Within r2SCAN, with independent particles, Ni2Ga2Si (P-3m1) is found to have a film extinction coefficient at 193 nm of 2.44, a 193 nm refractive index (RI) of the film of 1.64 and an absorber thickness for OD = 3 at λ = 193 nm of 44 nm.

Within HSE06, trigonal K2SO3 (dipotassium sulfite) (P-3m1, trigonal) is found to have a theoretical band gap Eg of 6.38 eV.

Within Boltzmann equation in r2SCAN+rVV10, Cd4ZnSe5 (I-4) (temperature: 300, grain: 50) is found to have a direction-averaged lattice contribution to the thermal conductivity at 300 K from Boltzmann transport theory at the r2SCAN level of 4.61 W/m·K, a κ_lat along the lowest-conductivity axis (T = 300 K, BTE, r²SCAN) of 4.06 W/m·K, a max-to-min anisotropy ratio of the phonon thermal conductivity at 300 K from r²SCAN BTE calculations of 1.20, a mean ratio of phonon line width to phonon frequency at 300 K (DFT-BTE, r2SCAN) of 2.44 %, a r2SCAN BTE coherent share of κ_lat at 300 K of 2.78 % and a κl,avg at T = 300 K and grain size d = 50 nm from r²SCAN Boltzmann transport calculations of 1.58 W/m·K.

orthorhombic CaRh2O4 (Pnma, orthorhombic) was studied in HSE06, where its theoretical direct band gap equals 2.77 eV.

Within linear response in r2SCAN, rhombohedral Ho3Pt4 (R-3, rhombohedral) is found to have an electron-phonon coupling constant λ of 0.27.

InSnO2 (R-3m) was studied in Eliashberg theory (on r2SCAN's linear response, with PBEsol's spin-orbit correction), where its ξ0 (clean limit, r2SCAN + any SOC correction) equals 694 nm, its λ⟨ω²⟩ (r2SCAN, with any SOC correction) equals 194 meV² and its ω_log (r2SCAN, with any SOC correction) equals 10.4 meV.

a (11-20)-oriented hexagonal Ga4TeSe3 surface (P63mc, hexagonal) was studied in r2SCAN+rVV10, where its surface energy per unit area equals 0.74 J/m².

orthorhombic HfZr2N4 (Pnma, orthorhombic) was studied in r²SCAN, where its theoretical EP at the smallest direct gap equals 0.00 eV.

orthorhombic Tb2SeS2 (Immm, orthorhombic) was studied in an optimally tuned hybrid (PBE-based) (remark: 4f levels left out), where its excess of the minimum direct energy gap over Eg as predicted by the optimally tuned hybrid equals 0.37 eV, its tuned fraction of short-range exact exchange equals 36.1 % and its spread Ω of the Wannier function used in the optimal tuning equals 2.63 Å².

In experiments on BaFe2O4 (Cmc21), the density is 4.806 g/cm³ (orthorhombic, X-ray density, XRD Rietveld refinement). orthorhombic BaFe2O4 (barium monoferrite) (Cmc21, orthorhombic) was studied in r²SCAN, where its mass density equals 4.83 g/cm³, its energy above the lowest-energy combination of other phases equals -45 meV per atom and its cohesive energy Ec equals 5.43 eV per atom.

a (011)-oriented orthorhombic CsErZnTe3 surface (Cmcm, orthorhombic) was studied in r2SCAN+rVV10, where its surface energy per unit area equals 0.41 J/m².

a (221)-oriented tetragonal Ta2NbB2 surface (P4/mbm, tetragonal) was studied in r²SCAN, where its surface energy per unit area equals 3.37 J/m².

monoclinic Ge4SiS6 (Cc, monoclinic) was studied in r2SCAN+rVV10, where its mass density equals 3.26 g/cm³, its energy above the lowest-energy combination of other phases equals 123 meV per atom and its cohesive energy Ec equals 3.89 eV per atom.

tetragonal KAlTe2 (I4/mcm, tetragonal) was studied in r2SCAN, Reuss's bound at 300 K, where its bulk modulus (Reuss bound) at 300 K calculated with r²SCAN equals 18.1 GPa.

tetragonal Hf4MnZn3 (P4/mmm, tetragonal) was studied in r²SCAN, where its mass density equals 11.66 g/cm³, its energy above the lowest-energy combination of other phases equals 21 meV per atom, its cohesive energy Ec equals 4.34 eV per atom and its total DOS at the Fermi energy equals 0.36 per eV per atom.

cubic RhSbS (P213, cubic) was studied in AMSET (on HSE06's bands), where its photodiode electron mobility μn equals 32.8 cm2/V·s and its hole mobility in the photodiode equals 326.1 cm2/V·s.